Calculated properties

With DD-PBE0 on HSE06 geometries, we obtain for a Ti–Ca defect pair (TiAl–CaAl) in wurtzite AlN (P6$_3$mc, #186) (charge +1, spin 1/2, about C1 symmetry, nucleus: N with 4 Al at 1.85 to 1.90 Å, 2.77 Å from the atom with the most spin) an a$_{iso}$(¹⁴N) of 4.11 MHz, a dipolar hyperfine coupling T of ¹⁴N (A∥ = A$_{iso}$ + 2T) of 3.71 MHz, an e²Qq/h (¹⁴N) of -0.10 MHz and a N↑ − N↓ in the atom's Voronoi cell of 0.064 electrons.